DFT results

Formula & Symmetry & System & Method & Result \\
\hline
tetradymite-type Sb$_{2}$Te$_{2}$Se & R-3m & - & r2SCAN+rVV10 & computed Kane energy of the transition across the least direct gap 0.93 eV \\
spinel ZnGa$_{2}$O$_{4}$ & - & gap: HSE06, wavelength: 589, thickness: 500 & r²SCAN & computed Kane energy of the transition across the least direct gap 9.28 eV \\
AuPS$_{4}$ & P-1 & - & r²SCAN & computed Kane energy of the transition across the least direct gap 0.02 eV \\
Cs2RuO4 & Pnma & gap: HSE06, wavelength: 589, thickness: 200 & r²SCAN & computed Kane energy of the transition across the least direct gap 0.01 eV \\
BaCu$_{2}$O$_{2}$ & I4$_{1}$/amd & gap: G0W0, wavelength: 589, thickness: 500 & r2SCAN+rVV10 & computed Kane energy of the transition across the least direct gap 0.00 eV \\
Sr$_{3}$AlSb$_{3}$ & Cmce & - & r2SCAN+rVV10 & computed Kane energy of the transition across the least direct gap 0.00 eV \\
La$_{2}$PtO$_{4}$ & Cmce & gap: HSE06, wavelength: 193, thickness: 500 & r²SCAN & computed Kane energy of the transition across the least direct gap 0.00 eV \\
La$_{2}$ReO$_{5}$ & I4/m & gap: HSE06, wavelength: 589, thickness: 500 & r²SCAN & computed Kane energy of the transition across the least direct gap 0.00 eV \\
CoTi$_{2}$O$_{5}$ & Cmcm & - & r2SCAN+U & computed Kane energy of the transition across the least direct gap 0.00 eV; computed height of the onset of absorption above the band gap 0.43 eV; birefringence at 589 nm 0.157; refractive index at 589 nm 2.46 \\
chalcopyrite MgSiP$_{2}$ & - & gap: G0W0, wavelength: 589, thickness: 500 & r²SCAN & computed Kane energy of the transition across the least direct gap 0.00 eV \\
brownmillerite Sr$_{2}$ScGaO$_{5}$ & - & - & r²SCAN & computed Kane energy of the transition across the least direct gap 0.28 eV \\
HgCdBe2S4 & I-42m & - & r2SCAN+rVV10 & computed Kane energy of the transition across the least direct gap 5.20 eV \\